Calculated properties

Crystal, Space group, System, Method, Result
monoclinic LiO2Y, -, "(010)-oriented surface, 6.1 Å film", GGA-PBEsol, ionization potential (IP) 4.60 eV
CsCl-type HgLi, -, "neutral Hg-site vacancy, 32-atom cell, Li-rich", GGA-PBE, formation energy E_f 0.16 eV
zinc-blende CSn, -, "(110)-oriented surface, 3.6 Å film, hydrogen-capped", DFT-LDA, conduction band minimum below the vacuum level 2.27 eV
NiAl, R-3m, "(10-10) surface, 5.5 Å film", GGA-PBE, DOS within ~0.2 eV of EF 0.737 states/eV per atom